Computed values

TaNbN₂ in Pmma, No. 51 was studied in RPBE, where its density of states within about 0.2 eV of the Fermi level equals 0.192 states/eV per atom.
Fe₂Co₃Ni₃ in P4mm, No. 99 was studied in DFT-PBEsol, where its density of states within about 0.2 eV of the Fermi level equals 0.812 states/eV per atom, its spin polarisation near the Fermi level equals -52.79 % and its largest spin moment on one atom equals 2.690 μB.
Within DFT-PBEsol, Ag4Pd in Ccce (on the lattice of Ag4In) is found to have a density of states within about 0.2 eV of the Fermi level of 0.316 states/eV per atom.
Within DFT-PBEsol, SrNb2C2 in P2/m (-3% biaxial strain in the (001) plane) is found to have a density of states within about 0.2 eV of the Fermi level of 0.667 states/eV per atom, an energy relative to the unstrained cell of 16.88 meV/atom and a mean in-plane stress, positive in tension of -5.225 GPa.
Bi in P4/nmm, No. 129 (at 1.5 GPa) was studied in DFT-r2SCAN (remark: doubtful), where its density of states within about 0.2 eV of the Fermi level equals 0.543 states/eV per atom and its mean Fermi velocity equals 14.21 10⁵ m/s.
HfZr₂VN₄ in P4mm, No. 99 was studied in LAK, where its density of states within about 0.2 eV of the Fermi level equals 0.279 states/eV per atom, its spin polarisation near the Fermi level equals 17.87 % and its largest spin moment on one atom equals 2.161 μB.
BaHg in Pm3̄m, No. 221 (-1% biaxial strain in the (001) plane) was studied in optB86b-vdW, where its density of states within about 0.2 eV of the Fermi level equals 0.696 states/eV per atom, its mean Fermi velocity equals 6.741 10⁵ m/s, its energy relative to the unstrained cell equals 1.455 meV/atom and its mean in-plane stress, positive in tension equals -0.556 GPa.
TaMoS4 in P-6m2 (+1.5% shear strain between [1-100] and [11-20]) was studied in DFT (LDA), where its density of states within about 0.2 eV of the Fermi level equals 0.392 states/eV per atom, its energy relative to the unstrained cell equals 0.984 meV/atom and its shear stress equals 1.199 GPa.
YGa₂ in P6/mmm, No. 191 (-1.5% uniaxial strain along [0001]) was studied in DFT (LDA), where its density of states within about 0.2 eV of the Fermi level equals 0.483 states/eV per atom, its mean Fermi velocity equals 5.743 10⁵ m/s, its energy relative to the unstrained cell equals 0.991 meV/atom and its uniaxial stress, positive in tension equals -0.637 GPa.
rock-salt VC in Fm-3m was studied in DFT (LDA), where its density of states within about 0.2 eV of the Fermi level equals 0.547 states/eV per atom and its mean Fermi velocity equals 4.767 10⁵ m/s.
NaTlZn₂H₆ in P4/mmm, No. 123 (at 5 GPa) was studied in DFT (LDA), where its density of states within about 0.2 eV of the Fermi level equals 0.083 states/eV per atom.
RhCo in R3̄m, No. 166 was studied in DFT-PBEsol, where its density of states within about 0.2 eV of the Fermi level equals 1.550 states/eV per atom, its mean Fermi velocity equals 3.546 10⁵ m/s, its spin polarisation near the Fermi level equals -16.13 % and its largest spin moment on one atom equals 1.727 μB.
Within DFT-PBEsol, NbTaW₂ in Cmm2, No. 35 is found to have a density of states within about 0.2 eV of the Fermi level of 0.649 states/eV per atom, a mean Fermi velocity of 5.913 10⁵ m/s, a Drude plasma energy (mean over directions) of 7.100 eV and a resistivity times mean free path, ρλ (mean over directions) of 7.449 10⁻¹⁶ Ω m².
NdFeCuSi3 in P-6m2 was studied in DFT-PBE (remark: doubtful: the average over energy may be far from the value at the Fermi level itself, and can even change the other way), where its density of states within about 0.2 eV of the Fermi level equals 1.319 states/eV per atom.
Within DFT-PBEsol, AuBi₂ in Fm3̄m, No. 225 is found to have a density of states within about 0.2 eV of the Fermi level of 0.273 states/eV per atom and a mean Fermi velocity of 12.53 10⁵ m/s.
TaV₂ Laves phase in Fd3̄m, No. 227 (+3.6% biaxial strain in the (001) plane) was studied in DFT-PBE, where its density of states within about 0.2 eV of the Fermi level equals 1.204 states/eV per atom, its energy relative to the unstrained cell equals 22.76 meV/atom and its mean in-plane stress, positive in tension equals 7.269 GPa.
CrB-type YGe in Cmcm was studied in DFT-r2SCAN, where its density of states within about 0.2 eV of the Fermi level equals 0.456 states/eV per atom and its mean Fermi velocity equals 5.003 10⁵ m/s.
SrInSi₂ in P4/mmm, No. 123 (at 0.5 GPa) was studied in MS2, where its density of states within about 0.2 eV of the Fermi level equals 0.428 states/eV per atom.
ZrMo₃C₂N₂ in P3̄m1, No. 164 was studied in DFT-r2SCAN, where its density of states within about 0.2 eV of the Fermi level equals 0.397 states/eV per atom.
Hf₂Ag in I4/mmm, No. 139 was studied in LAK, where its density of states within about 0.2 eV of the Fermi level equals 0.324 states/eV per atom and its mean Fermi velocity equals 5.480 10⁵ m/s.
Within DFT-PBEsol, AuSn3 in P4/mmm (remark: doubtful) is found to have a density of states within about 0.2 eV of the Fermi level of 0.573 states/eV per atom and a mean Fermi velocity of 8.034 10⁵ m/s.
ZrPt2NiGe4 in Pm was studied in DFT-PBE, where its density of states within about 0.2 eV of the Fermi level equals 0.504 states/eV per atom.
Within PBE+D3(BJ), AgAl₃ in C2/m, No. 12 (started as P-1) is found to have a density of states within about 0.2 eV of the Fermi level of 0.368 states/eV per atom.
CsCl-type HfCo was studied in SCAN, where its density of states within about 0.2 eV of the Fermi level equals 0.376 states/eV per atom, its mean Fermi velocity equals 6.143 10⁵ m/s, its spin polarisation near the Fermi level equals 51.54 % and its largest spin moment on one atom equals 1.428 μB.
Within DFT-PBEsol, Ni₄Cd₃Si₃ in Pm, No. 6 (+2.4% biaxial strain in the (100) plane, other dimensions held) is found to have a density of states within about 0.2 eV of the Fermi level of 0.299 states/eV per atom and a mean in-plane stress, positive in tension of 7.033 GPa.
Within DFT-PBE, Li2NdIn in Fm-3m (remark: not the ground state; doubtful: the average over energy may be far from the value at the Fermi level itself, and can even change the other way) is found to have a density of states within about 0.2 eV of the Fermi level of 4.637 states/eV per atom, a mean Fermi velocity of 0.361 10⁵ m/s and a spin polarisation near the Fermi level of 89.36 %.
Co₃Pt₂Cu₂ in I4/mmm, No. 139 was studied in DFT-PBE, where its density of states within about 0.2 eV of the Fermi level equals 0.884 states/eV per atom, its spin polarisation near the Fermi level equals -58.67 % and its largest spin moment on one atom equals 1.831 μB.
LiCu6Cd in P4/mmm was studied in DFT-PBE, where its density of states within about 0.2 eV of the Fermi level equals 0.314 states/eV per atom.
Hf2ZrTiN4 in P2/m (-1% biaxial strain in the (100) plane) was studied in DFT-PBEsol, where its density of states within about 0.2 eV of the Fermi level equals 0.347 states/eV per atom, its energy relative to the unstrained cell equals 3.660 meV/atom and its mean in-plane stress, positive in tension equals -5.109 GPa.
In₂SbF in P4/nmm, No. 129 (on the lattice of In2AsF) was studied in DFT-PBEsol, where its density of states within about 0.2 eV of the Fermi level equals 0.383 states/eV per atom.
W₂Mo₃ in Fmmm, No. 69 was studied in DFT-PBEsol, where its density of states within about 0.2 eV of the Fermi level equals 0.548 states/eV per atom.
When Hf (hcp, P63/mmc) is measured, the shear modulus is 56 GPa. When Hf (hexagonal, P63/mmc) is measured, the Young's modulus is 138 GPa (298 K). Within DFT-PBEsol, face-centered cubic Hf is found to have a density of states within about 0.2 eV of the Fermi level of 1.425 states/eV per atom, a mean Fermi velocity of 4.782 10⁵ m/s, a shear modulus (Hill average) of 47.50 GPa, a Young's modulus (Hill average) of 124.5 GPa, an elastic constant C11 of 148.0 GPa and an elastic constant C12 of 90.27 GPa.